Calculated properties

Mo(110), with half a layer of O in threefold hollows (2×1), one impact of a neutral 50 eV Ar atom, incident along the normal, on a line that passes 0.97 Å from Mo 0.1 Å below the top and 1.70 Å from Mo at the top, slab at 0 K, depths below the host's highest atom, negative above it / r²SCAN molecular dynamics (remark: one trajectory, not a mean) / depth of the projectile (at 0.8 fs): -3.99 Å / depth of the projectile (at 5 fs): -3.34 Å / depth of the projectile (at 9.2 fs): -2.69 Å / depth of the projectile (at 13.4 fs): -2.04 Å / depth of the projectile (at 17.8 fs): -1.39 Å / depth of the projectile (at 21.8 fs): -0.89 Å